| Formula | Space group | Case | Functional | Electron affinity at the semilocal level [eV] | VBM depth below vacuum (semi-local functional) [eV] |
|---|---|---|---|---|---|
| In3AlO6 | R-3 | (21-34) surface | DFT (r2SCAN) | 4.01 | 6.37 |